First-principles data

trigonal Ga2Pt2ScCa [P-3m1, #164]
functional: PBEsol
volume: 18.8 Å³/atom